Relaxed structures from a DFT study of the ligand transfer F* + SiHCl(CH3)2 → H* + SiFCl(CH3)2, which hands H to a top Ga atom (originally bonded to 5 F) on GaF3(01-12) at its fivefold site

They can include metastable forms and reference structures, such as a clean host or a free molecule. Learned potentials proposed many of the starting structures, and made any amorphous part.

A slab (C2ClF144Ga48H7Si), relaxed in r2SCAN+rVV10 with the first 56 atoms held:
203
Lattice="14.2072 0 0 0.9766 14.1736 0 0 0 27.5" pbc="T T F"
F 6.819 0.623 6
F 13.922 0.623 6
F 3.511 4.167 6.001
F 10.614 4.166 6
F 7.306 7.71 6
F 14.411 7.71 6
F 3.999 11.253 6
F 11.103 11.253 6
F 2.131 0.551 7.268
F 9.235 0.551 7.268
F 4.355 1.89 7.332
F 11.459 1.89 7.331
F 5.927 4.095 7.269
F 13.031 4.095 7.268
F 1.047 5.433 7.332
F 8.151 5.433 7.331
F 2.62 7.638 7.269
F 9.723 7.638 7.268
F 4.843 8.977 7.332
F 11.947 8.977 7.331
F 6.415 11.182 7.269
F 13.519 11.181 7.269
F 1.536 12.52 7.332
F 8.639 12.52 7.331
Ga 0.254 0.226 7.605
Ga 7.357 0.226 7.605
Ga 4.05 3.77 7.606
Ga 11.153 3.77 7.605
Ga 0.742 7.313 7.606
Ga 7.846 7.313 7.605
Ga 4.538 10.857 7.605
Ga 11.642 10.857 7.605
Ga 3.792 0.278 8.02
Ga 10.896 0.278 8.02
Ga 0.484 3.821 8.02
Ga 7.588 3.821 8.02
Ga 4.28 7.365 8.02
Ga 11.384 7.365 8.02
Ga 0.973 10.908 8.02
Ga 8.076 10.908 8.02
F 7.137 2.047 8.249
F 14.241 2.047 8.249
F 2.252 3.317 8.225
F 9.355 3.317 8.225
F 3.829 5.591 8.25
F 10.933 5.591 8.249
F 6.048 6.86 8.226
F 13.151 6.86 8.225
F 7.626 9.134 8.249
F 14.729 9.134 8.25
F 2.74 10.403 8.225
F 9.844 10.403 8.225
F 4.318 12.678 8.249
F 11.421 12.678 8.249
F 6.536 13.947 8.225
F 13.639 13.947 8.225
F 4.575 3.442 9.463
F 11.673 3.446 9.463
F 1.237 7.017 9.501
F 8.374 6.99 9.462
F 5.063 10.534 9.464
F 12.162 10.536 9.466
F 1.752 14.071 9.462
F 8.855 14.078 9.466
F 3.418 0.877 9.71
F 10.52 0.879 9.71
F 7.217 4.422 9.71
F 14.316 4.418 9.708
F 3.914 7.972 9.707
F 11.027 7.972 9.711
F 7.703 11.512 9.709
F 14.805 11.498 9.713
F 6.267 7.977 10.845
F 5.769 0.885 10.861
F 12.87 0.885 10.857
F 1.014 2.232 10.858
F 8.118 2.244 10.876
F 2.465 4.419 10.854
F 9.566 4.43 10.86
F 4.829 5.778 10.86
F 11.914 5.787 10.87
F 13.375 7.983 10.928
F 1.502 9.319 10.925
F 8.609 9.334 10.871
F 2.95 11.512 10.851
F 10.051 11.521 10.856
F 5.297 12.872 10.875
F 12.399 12.875 10.874
Ga 0.468 0.462 11.213
Ga 7.573 0.469 11.218
Ga 4.269 4.01 11.213
Ga 11.372 4.012 11.215
Ga 8.065 7.556 11.213
Ga 4.751 11.094 11.215
Ga 11.855 11.098 11.218
Ga 0.969 7.543 11.302
Ga 4.025 0.471 11.479
Ga 11.129 0.474 11.479
Ga 0.721 4.004 11.47
Ga 7.824 4.019 11.48
Ga 4.526 7.553 11.468
Ga 11.622 7.563 11.48
Ga 1.205 11.099 11.48
Ga 8.31 11.105 11.478
F 2.216 0.051 11.827
F 9.32 0.055 11.83
F 3.737 2.299 11.838
F 10.834 2.302 11.838
F 6.017 3.594 11.829
F 13.115 3.583 11.819
F 0.418 5.815 11.847
F 7.532 5.847 11.838
F 2.737 7.097 11.813
F 9.81 7.141 11.821
F 4.231 9.382 11.838
F 11.315 9.393 11.84
F 6.502 10.686 11.827
F 13.6 10.69 11.835
F 0.91 12.931 11.832
F 8.017 12.934 11.841
F 0.096 1.098 12.983
F 7.205 1.105 12.99
F 3.903 4.643 12.983
F 11 4.646 12.984
F 7.703 8.197 12.983
F 4.384 11.737 12.983
F 11.476 11.744 12.983
F 0.686 8.104 13.1
F 4.566 0.131 13.236
F 11.664 0.133 13.237
F 1.263 3.616 13.215
F 8.357 3.677 13.237
F 5.103 7.206 13.209
F 12.131 7.21 13.234
F 1.763 10.797 13.228
F 8.846 10.767 13.236
F 2.479 1.03 14.445
F 13.378 4.553 14.439
F 1.567 5.916 14.399
F 3.022 8.134 14.389
F 13.855 11.691 14.436
F 9.579 1.025 14.459
F 4.862 2.44 14.476
F 11.957 2.438 14.476
F 6.273 4.568 14.466
F 8.654 5.984 14.472
F 10.069 8.114 14.467
F 5.364 9.537 14.465
F 12.435 9.539 14.475
F 6.76 11.666 14.452
F 2.044 13.08 14.486
F 9.136 13.074 14.485
Ga 0.676 0.703 14.671
Ga 7.777 0.699 14.679
Ga 4.47 4.239 14.675
Ga 11.576 4.239 14.672
Ga 8.268 7.782 14.672
Ga 4.957 11.329 14.671
Ga 12.059 11.335 14.667
Ga 1.25 7.718 14.872
Ga 4.776 7.767 15.049
Ga 4.277 0.68 15.091
Ga 11.383 0.678 15.095
Ga 0.985 4.213 15.052
Ga 8.078 4.222 15.096
Ga 11.876 7.763 15.081
Ga 1.449 11.318 15.073
Ga 8.558 11.308 15.094
F 13.687 7.298 15.338
F 6.132 0.248 15.376
F 13.24 0.248 15.371
F 0.52 2.371 15.435
F 7.621 2.372 15.44
F 2.836 3.771 15.378
F 9.931 3.781 15.367
F 4.305 5.922 15.415
F 11.409 5.905 15.444
F 6.625 7.327 15.364
F 0.958 9.512 15.379
F 8.106 9.456 15.432
F 3.316 10.878 15.38
F 10.415 10.884 15.373
F 4.8 13.002 15.433
F 11.899 13.004 15.441
H 1.733 7.399 16.513
F 3.916 1.236 16.701
F 11.035 1.24 16.706
F 0.618 4.773 16.668
F 7.735 4.79 16.705
F 4.447 8.326 16.674
F 11.533 8.327 16.701
F 1.1 11.87 16.696
F 8.198 11.859 16.705
Si 1.604 7.534 18.09
H 13.381 7.859 18.109
H 1.464 9.981 18.113
H 13.8 6.133 18.185
H 3.155 9.432 18.154
C 14.075 7.128 18.528
C 2.149 9.234 18.518
Cl 2.925 6.104 18.675
H 13.988 7.162 19.618
H 2.146 9.326 19.608

A slab (C2ClF144Ga48H7Si), relaxed in r2SCAN+rVV10 with the first 56 atoms held:
203
Lattice="14.2072 0 0 0.9766 14.1736 0 0 0 27.5" pbc="T T F"
F 6.819 0.623 6
F 13.922 0.623 6
F 3.511 4.167 6.001
F 10.614 4.166 6
F 7.306 7.71 6
F 14.411 7.71 6
F 3.999 11.253 6
F 11.103 11.253 6
F 2.131 0.551 7.268
F 9.235 0.551 7.268
F 4.355 1.89 7.332
F 11.459 1.89 7.331
F 5.927 4.095 7.269
F 13.031 4.095 7.268
F 1.047 5.433 7.332
F 8.151 5.433 7.331
F 2.62 7.638 7.269
F 9.723 7.638 7.268
F 4.843 8.977 7.332
F 11.947 8.977 7.331
F 6.415 11.182 7.269
F 13.519 11.181 7.269
F 1.536 12.52 7.332
F 8.639 12.52 7.331
Ga 0.254 0.226 7.605
Ga 7.357 0.226 7.605
Ga 4.05 3.77 7.606
Ga 11.153 3.77 7.605
Ga 0.742 7.313 7.606
Ga 7.846 7.313 7.605
Ga 4.538 10.857 7.605
Ga 11.642 10.857 7.605
Ga 3.792 0.278 8.02
Ga 10.896 0.278 8.02
Ga 0.484 3.821 8.02
Ga 7.588 3.821 8.02
Ga 4.28 7.365 8.02
Ga 11.384 7.365 8.02
Ga 0.973 10.908 8.02
Ga 8.076 10.908 8.02
F 7.137 2.047 8.249
F 14.241 2.047 8.249
F 2.252 3.317 8.225
F 9.355 3.317 8.225
F 3.829 5.591 8.25
F 10.933 5.591 8.249
F 6.048 6.86 8.226
F 13.151 6.86 8.225
F 7.626 9.134 8.249
F 14.729 9.134 8.25
F 2.74 10.403 8.225
F 9.844 10.403 8.225
F 4.318 12.678 8.249
F 11.421 12.678 8.249
F 6.536 13.947 8.225
F 13.639 13.947 8.225
F 4.577 3.44 9.46
F 11.674 3.445 9.464
F 1.237 7.017 9.5
F 8.374 6.99 9.462
F 5.062 10.534 9.465
F 12.162 10.536 9.467
F 1.752 14.072 9.462
F 8.855 14.078 9.466
F 3.419 0.877 9.711
F 10.52 0.879 9.71
F 7.218 4.423 9.71
F 14.313 4.418 9.707
F 3.914 7.971 9.707
F 11.026 7.971 9.711
F 7.702 11.511 9.71
F 14.807 11.497 9.714
F 2.465 4.417 10.849
F 6.266 7.974 10.847
F 5.769 0.884 10.861
F 12.87 0.888 10.857
F 1.013 2.234 10.857
F 8.118 2.243 10.875
F 9.567 4.43 10.861
F 4.829 5.777 10.859
F 11.914 5.787 10.87
F 13.375 7.982 10.927
F 1.503 9.319 10.926
F 8.608 9.332 10.871
F 2.951 11.512 10.856
F 10.05 11.521 10.857
F 5.297 12.871 10.877
F 12.398 12.875 10.874
Ga 0.467 0.463 11.213
Ga 7.573 0.468 11.218
Ga 4.269 4.008 11.208
Ga 11.373 4.012 11.216
Ga 8.065 7.555 11.213
Ga 4.751 11.092 11.218
Ga 11.855 11.098 11.219
Ga 0.969 7.544 11.301
Ga 4.025 0.47 11.479
Ga 11.129 0.475 11.478
Ga 0.72 4.004 11.468
Ga 7.825 4.018 11.479
Ga 4.525 7.552 11.469
Ga 11.621 7.563 11.48
Ga 1.205 11.099 11.484
Ga 8.31 11.105 11.478
F 2.216 0.053 11.828
F 9.32 0.056 11.83
F 3.738 2.299 11.837
F 10.834 2.303 11.837
F 6.017 3.594 11.827
F 13.116 3.587 11.826
F 0.418 5.815 11.846
F 7.532 5.846 11.839
F 2.737 7.097 11.814
F 9.81 7.14 11.821
F 4.233 9.38 11.842
F 11.314 9.393 11.84
F 6.503 10.684 11.827
F 13.599 10.688 11.834
F 0.907 12.933 11.829
F 8.017 12.933 11.841
F 0.099 1.105 12.982
F 7.205 1.105 12.989
F 3.898 4.644 12.976
F 11.006 4.648 12.987
F 7.699 8.195 12.982
F 4.389 11.731 12.989
F 11.474 11.743 12.983
F 0.684 8.102 13.1
F 4.565 0.128 13.236
F 11.663 0.134 13.236
F 1.258 3.618 13.215
F 8.365 3.675 13.235
F 5.098 7.204 13.213
F 12.132 7.208 13.233
F 1.762 10.796 13.23
F 8.843 10.765 13.237
F 2.483 1.034 14.449
F 6.28 4.569 14.44
F 1.559 5.916 14.398
F 3.019 8.129 14.397
F 13.852 11.692 14.43
F 9.579 1.026 14.462
F 4.874 2.433 14.462
F 11.951 2.441 14.469
F 13.38 4.549 14.487
F 8.659 5.983 14.477
F 10.067 8.117 14.454
F 5.359 9.533 14.494
F 12.432 9.539 14.475
F 6.756 11.661 14.459
F 2.048 13.083 14.457
F 9.136 13.072 14.481
Ga 0.679 0.698 14.669
Ga 7.777 0.697 14.678
Ga 4.48 4.229 14.658
Ga 11.57 4.239 14.677
Ga 8.268 7.783 14.671
Ga 4.952 11.329 14.681
Ga 12.06 11.337 14.668
Ga 1.243 7.725 14.875
Ga 4.28 0.678 15.091
Ga 11.384 0.678 15.095
Ga 0.996 4.21 15.052
Ga 8.076 4.222 15.092
Ga 4.773 7.76 15.055
Ga 11.871 7.767 15.078
Ga 1.448 11.321 15.082
Ga 8.559 11.307 15.095
F 13.68 7.297 15.339
F 6.134 0.244 15.376
F 13.241 0.254 15.367
F 0.528 2.371 15.438
F 7.618 2.372 15.437
F 2.848 3.76 15.367
F 9.926 3.783 15.377
F 4.31 5.902 15.419
F 11.403 5.907 15.441
F 6.627 7.323 15.361
F 0.947 9.517 15.37
F 8.109 9.454 15.436
F 3.312 10.878 15.382
F 10.415 10.885 15.372
F 4.798 13.006 15.439
F 11.897 13.007 15.442
H 1.726 7.378 16.504
F 3.929 1.255 16.696
F 11.042 1.251 16.703
F 0.703 4.772 16.69
F 7.705 4.787 16.697
F 4.442 8.258 16.697
F 11.514 8.322 16.697
F 1.102 11.941 16.675
F 8.204 11.862 16.706
Si 1.597 7.424 18.083
H 13.376 7.852 18.071
H 13.743 6.118 18.206
H 2.603 5.217 18.29
H 3.852 6.499 18.274
C 14.046 7.117 18.517
Cl 2.085 9.352 18.51
C 2.866 6.217 18.639
H 13.954 7.195 19.604
H 2.887 6.211 19.732

A slab (C2ClF144Ga48H7Si), relaxed in r2SCAN+rVV10 with the first 56 atoms held:
203
Lattice="14.2072 0 0 0.9766 14.1736 0 0 0 27.5" pbc="T T F"
F 6.819 0.623 6
F 13.922 0.623 6
F 3.511 4.167 6.001
F 10.614 4.166 6
F 7.306 7.71 6
F 14.411 7.71 6
F 3.999 11.253 6
F 11.103 11.253 6
F 2.131 0.551 7.268
F 9.235 0.551 7.268
F 4.355 1.89 7.332
F 11.459 1.89 7.331
F 5.927 4.095 7.269
F 13.031 4.095 7.268
F 1.047 5.433 7.332
F 8.151 5.433 7.331
F 2.62 7.638 7.269
F 9.723 7.638 7.268
F 4.843 8.977 7.332
F 11.947 8.977 7.331
F 6.415 11.182 7.269
F 13.519 11.181 7.269
F 1.536 12.52 7.332
F 8.639 12.52 7.331
Ga 0.254 0.226 7.605
Ga 7.357 0.226 7.605
Ga 4.05 3.77 7.606
Ga 11.153 3.77 7.605
Ga 0.742 7.313 7.606
Ga 7.846 7.313 7.605
Ga 4.538 10.857 7.605
Ga 11.642 10.857 7.605
Ga 3.792 0.278 8.02
Ga 10.896 0.278 8.02
Ga 0.484 3.821 8.02
Ga 7.588 3.821 8.02
Ga 4.28 7.365 8.02
Ga 11.384 7.365 8.02
Ga 0.973 10.908 8.02
Ga 8.076 10.908 8.02
F 7.137 2.047 8.249
F 14.241 2.047 8.249
F 2.252 3.317 8.225
F 9.355 3.317 8.225
F 3.829 5.591 8.25
F 10.933 5.591 8.249
F 6.048 6.86 8.226
F 13.151 6.86 8.225
F 7.626 9.134 8.249
F 14.729 9.134 8.25
F 2.74 10.403 8.225
F 9.844 10.403 8.225
F 4.318 12.678 8.249
F 11.421 12.678 8.249
F 6.536 13.947 8.225
F 13.639 13.947 8.225
F 4.577 3.44 9.461
F 11.673 3.446 9.464
F 1.237 7.017 9.501
F 8.373 6.99 9.462
F 5.063 10.534 9.464
F 12.162 10.537 9.467
F 1.752 14.072 9.462
F 8.855 14.078 9.466
F 3.418 0.877 9.711
F 10.52 0.878 9.71
F 7.217 4.421 9.711
F 14.315 4.417 9.708
F 3.913 7.974 9.706
F 11.028 7.971 9.712
F 7.702 11.511 9.71
F 14.805 11.5 9.713
F 6.265 7.975 10.844
F 5.768 0.884 10.861
F 12.87 0.886 10.857
F 1.015 2.234 10.86
F 8.117 2.243 10.876
F 2.465 4.418 10.852
F 9.567 4.429 10.862
F 4.829 5.778 10.857
F 11.914 5.787 10.871
F 13.375 7.984 10.929
F 1.503 9.321 10.924
F 8.607 9.333 10.871
F 2.95 11.512 10.853
F 10.05 11.522 10.857
F 5.296 12.871 10.876
F 12.399 12.875 10.875
Ga 0.467 0.464 11.213
Ga 7.573 0.468 11.218
Ga 4.27 4.009 11.209
Ga 11.373 4.012 11.217
Ga 8.064 7.555 11.212
Ga 4.751 11.093 11.215
Ga 11.854 11.098 11.219
Ga 0.968 7.545 11.302
Ga 4.025 0.47 11.479
Ga 11.129 0.474 11.479
Ga 0.721 4.005 11.471
Ga 7.825 4.018 11.48
Ga 4.525 7.553 11.465
Ga 11.621 7.562 11.483
Ga 1.204 11.1 11.479
Ga 8.31 11.105 11.478
F 2.216 0.052 11.828
F 9.319 0.055 11.83
F 3.738 2.299 11.838
F 10.834 2.301 11.838
F 6.016 3.594 11.828
F 13.117 3.584 11.824
F 0.419 5.817 11.848
F 7.531 5.846 11.839
F 2.738 7.098 11.813
F 9.808 7.138 11.816
F 4.234 9.381 11.842
F 11.313 9.394 11.839
F 6.501 10.685 11.827
F 13.6 10.69 11.835
F 0.91 12.933 11.831
F 8.016 12.933 11.841
F 0.097 1.102 12.982
F 7.204 1.104 12.989
F 3.903 4.647 12.977
F 11.005 4.643 12.987
F 7.692 8.194 12.981
F 4.383 11.732 12.986
F 11.475 11.743 12.985
F 0.691 8.109 13.1
F 4.563 0.125 13.235
F 11.665 0.133 13.237
F 1.26 3.622 13.219
F 8.36 3.676 13.238
F 5.1 7.206 13.21
F 12.132 7.212 13.234
F 1.764 10.799 13.227
F 8.843 10.765 13.236
F 2.481 1.031 14.448
F 1.565 5.922 14.403
F 3.021 8.134 14.396
F 10.063 8.118 14.426
F 6.756 11.663 14.446
F 13.852 11.696 14.433
F 9.579 1.024 14.458
F 4.872 2.432 14.459
F 11.957 2.439 14.474
F 6.279 4.568 14.458
F 13.382 4.552 14.472
F 8.652 5.983 14.482
F 5.357 9.535 14.506
F 12.434 9.542 14.484
F 2.045 13.084 14.475
F 9.135 13.072 14.485
Ga 0.676 0.705 14.67
Ga 7.777 0.697 14.678
Ga 4.478 4.229 14.66
Ga 11.576 4.238 14.678
Ga 8.271 7.784 14.668
Ga 4.954 11.334 14.675
Ga 12.056 11.335 14.671
Ga 1.24 7.724 14.877
Ga 4.772 7.757 15.048
Ga 4.28 0.681 15.089
Ga 11.383 0.679 15.095
Ga 0.992 4.216 15.059
Ga 8.081 4.219 15.097
Ga 11.865 7.765 15.087
Ga 1.445 11.325 15.069
Ga 8.556 11.307 15.094
F 13.677 7.304 15.325
F 6.133 0.245 15.376
F 13.241 0.25 15.371
F 0.525 2.373 15.44
F 7.619 2.369 15.44
F 2.848 3.762 15.369
F 9.929 3.776 15.371
F 4.31 5.906 15.418
F 11.398 5.904 15.436
F 6.623 7.331 15.363
F 0.957 9.52 15.377
F 8.107 9.454 15.435
F 3.314 10.884 15.385
F 10.409 10.889 15.375
F 4.801 13.006 15.442
F 11.898 13.006 15.442
H 1.739 7.409 16.512
F 11.034 1.243 16.704
F 3.928 1.253 16.696
F 0.689 4.773 16.689
F 7.726 4.778 16.708
F 4.426 8.252 16.696
F 11.446 8.316 16.687
F 1.105 11.893 16.687
F 8.18 11.859 16.702
Si 1.718 7.555 18.092
H 3.172 9.521 18.144
H 1.462 10.007 18.077
H 2.46 5.237 18.283
H 3.841 6.374 18.294
C 2.168 9.29 18.496
C 2.825 6.197 18.647
Cl 13.976 7.228 18.566
H 2.142 9.392 19.585
H 2.831 6.176 19.739

A slab (C2ClF144Ga48H7Si), relaxed in r2SCAN+rVV10 with the first 56 atoms held:
203
Lattice="14.2072 0 0 0.9766 14.1736 0 0 0 27.5" pbc="T T F"
F 6.819 0.623 6
F 13.922 0.623 6
F 3.511 4.167 6.001
F 10.614 4.166 6
F 7.306 7.71 6
F 14.411 7.71 6
F 3.999 11.253 6
F 11.103 11.253 6
F 2.131 0.551 7.268
F 9.235 0.551 7.268
F 4.355 1.89 7.332
F 11.459 1.89 7.331
F 5.927 4.095 7.269
F 13.031 4.095 7.268
F 1.047 5.433 7.332
F 8.151 5.433 7.331
F 2.62 7.638 7.269
F 9.723 7.638 7.268
F 4.843 8.977 7.332
F 11.947 8.977 7.331
F 6.415 11.182 7.269
F 13.519 11.181 7.269
F 1.536 12.52 7.332
F 8.639 12.52 7.331
Ga 0.254 0.226 7.605
Ga 7.357 0.226 7.605
Ga 4.05 3.77 7.606
Ga 11.153 3.77 7.605
Ga 0.742 7.313 7.606
Ga 7.846 7.313 7.605
Ga 4.538 10.857 7.605
Ga 11.642 10.857 7.605
Ga 3.792 0.278 8.02
Ga 10.896 0.278 8.02
Ga 0.484 3.821 8.02
Ga 7.588 3.821 8.02
Ga 4.28 7.365 8.02
Ga 11.384 7.365 8.02
Ga 0.973 10.908 8.02
Ga 8.076 10.908 8.02
F 7.137 2.047 8.249
F 14.241 2.047 8.249
F 2.252 3.317 8.225
F 9.355 3.317 8.225
F 3.829 5.591 8.25
F 10.933 5.591 8.249
F 6.048 6.86 8.226
F 13.151 6.86 8.225
F 7.626 9.134 8.249
F 14.729 9.134 8.25
F 2.74 10.403 8.225
F 9.844 10.403 8.225
F 4.318 12.678 8.249
F 11.421 12.678 8.249
F 6.536 13.947 8.225
F 13.639 13.947 8.225
F 4.574 3.44 9.461
F 11.655 3.465 9.49
F 1.258 6.996 9.47
F 8.369 6.993 9.463
F 5.061 10.536 9.465
F 12.165 10.532 9.464
F 1.754 14.071 9.467
F 8.855 14.077 9.466
F 3.418 0.875 9.712
F 10.525 0.869 9.712
F 7.226 4.424 9.711
F 14.325 4.417 9.711
F 3.911 7.974 9.706
F 11.012 7.963 9.71
F 7.702 11.51 9.71
F 14.802 11.516 9.707
F 2.465 4.422 10.849
F 6.259 7.98 10.842
F 5.77 0.883 10.862
F 12.88 0.866 10.866
F 1.029 2.232 10.887
F 8.118 2.242 10.875
F 9.574 4.434 10.907
F 4.817 5.782 10.855
F 11.914 5.779 10.905
F 13.362 7.973 10.858
F 1.504 9.327 10.878
F 8.606 9.336 10.871
F 2.948 11.51 10.862
F 10.053 11.522 10.859
F 5.296 12.871 10.879
F 12.407 12.864 10.872
Ga 0.476 0.46 11.219
Ga 7.577 0.469 11.219
Ga 4.268 4.012 11.211
Ga 0.956 7.545 11.234
Ga 8.058 7.557 11.215
Ga 4.755 11.093 11.217
Ga 11.854 11.093 11.214
Ga 11.377 4.004 11.277
Ga 4.029 0.473 11.481
Ga 11.131 0.463 11.481
Ga 0.725 4.013 11.48
Ga 7.824 4.02 11.482
Ga 4.52 7.554 11.472
Ga 11.617 7.557 11.477
Ga 1.203 11.094 11.463
Ga 8.311 11.105 11.479
F 2.221 0.044 11.833
F 9.32 0.043 11.83
F 3.737 2.3 11.842
F 10.832 2.278 11.842
F 6.012 3.591 11.817
F 13.139 3.559 11.819
F 0.424 5.836 11.841
F 7.52 5.85 11.836
F 2.714 7.121 11.802
F 9.803 7.144 11.823
F 4.226 9.386 11.838
F 11.321 9.393 11.834
F 6.501 10.688 11.833
F 13.607 10.68 11.828
F 8.015 12.933 11.838
F 0.934 12.917 11.86
F 0.1 1.082 12.995
F 7.203 1.099 12.991
F 3.9 4.652 12.978
F 0.596 8.174 12.995
F 7.685 8.207 12.978
F 4.374 11.734 12.988
F 11.491 11.731 12.987
F 11.072 4.585 13.063
F 4.562 0.131 13.241
F 11.666 0.092 13.235
F 1.285 3.711 13.238
F 8.34 3.669 13.233
F 5.104 7.202 13.206
F 12.153 7.257 13.226
F 1.75 10.738 13.238
F 8.85 10.771 13.237
F 3.021 8.112 14.325
F 2.468 1.01 14.439
F 11.958 2.395 14.411
F 6.266 4.559 14.433
F 13.409 4.607 14.418
F 10.051 8.155 14.423
F 13.884 11.648 14.422
F 6.766 11.675 14.448
F 9.576 1.013 14.474
F 4.835 2.439 14.499
F 8.63 5.999 14.474
F 5.365 9.538 14.464
F 12.471 9.548 14.525
F 9.134 13.077 14.487
F 1.534 6.077 14.574
F 2.021 13.07 14.613
Ga 0.669 0.731 14.691
Ga 7.768 0.7 14.684
Ga 4.467 4.247 14.669
Ga 8.255 7.795 14.668
Ga 1.167 7.908 14.738
Ga 4.969 11.322 14.668
Ga 12.065 11.336 14.676
Ga 11.623 4.199 14.821
Ga 1.468 11.285 15.049
Ga 4.27 0.671 15.096
Ga 11.386 0.69 15.077
Ga 8.069 4.226 15.088
Ga 0.964 4.291 15.082
Ga 4.75 7.768 15.055
Ga 11.842 7.766 15.084
Ga 8.562 11.311 15.097
F 9.885 3.758 15.33
F 6.119 0.242 15.381
F 13.249 0.255 15.402
F 0.521 2.405 15.43
F 7.598 2.366 15.441
F 2.816 3.818 15.362
F 4.323 5.918 15.429
F 11.333 5.956 15.376
F 13.672 7.344 15.372
F 6.608 7.356 15.37
H 1.118 9.324 15.446
F 8.1 9.468 15.437
F 3.308 10.858 15.358
F 10.419 10.891 15.374
F 4.79 12.986 15.436
F 11.94 12.998 15.447
F 3.87 1.204 16.705
F 11.06 1.199 16.715
F 12.209 3.818 16.653
F 7.673 4.788 16.689
F 4.352 8.341 16.654
F 11.444 8.317 16.698
F 0.992 11.463 16.71
F 8.204 11.869 16.707
F 0.657 4.733 16.75
H 11.946 6.447 18.164
Si 12.122 4.005 18.329
H 13.626 5.917 18.391
H 12.816 1.692 18.571
H 14.211 2.804 18.599
Cl 10.153 3.709 18.735
C 12.592 5.738 18.685
C 13.186 2.649 18.944
H 12.491 5.925 19.757
H 13.187 2.619 20.035
